Calculated properties

| crystal | symmetry | system | theory | remark | result |
|---|---|---|---|---|---|
| Mg2Zn2TeSe3 | R3m | - | GGA-PBEsol | doubtful: the cell and its end members may not have kept one structure | mixing energy relative to MgZnSe₂ and MgZnTe₂ in the R3m structure 42.27 meV/atom |
| cubic PrBa₂SbO₆ | #225 | - | revTPSS | - | net magnetization 0.20 μB per atom |
| orthorhombic Al₂Ce₂GeSi (010) | #44 | 4.2 Å film | GGA-PBE | - | mean density of states in a window of roughly ±0.2 eV centred on E_F 2.344 states/eV per atom; spin polarization near the Fermi level 66.75 %; highest spin magnetic moment among all atomic sites 0.919 μB |
| hexagonal GaTe | #194 | isolated sheet, 4 layers | r2SCAN+D3(BJ) | - | electron affinity (EA) 4.19 eV |
| hexagonal LiO | P63/mmc | (11-20) surface, 6.3 Å film | PW91 | - | VBM depth below vacuum 4.39 eV |
| rhombohedral MgCaSiCO₆ | #146 | - | MACE-MPA-0 (machine-learned potential) | doubtful: the cell and its end members may not have kept one structure | mixing energy relative to CaMgC₂O₆ and CaMgSi₂O₆ in the R-3 structure 119.8 meV/atom |
| trigonal Ga₆P₂As₃Sb | #156 | tin substituting for gallium (site 1 of 6), 1 in 18 | GGA-PBEsol | - | calculated energy of the lowest unoccupied state relative to the highest occupied state 0.000 eV |
| monoclinic Sc₉Al₂InN₁₂ (scandium aluminum indium nitride) | #12 | - | PET-OMat-S+D3(BJ) (machine-learned potential) | - | enthalpy of formation -1.78 eV/atom |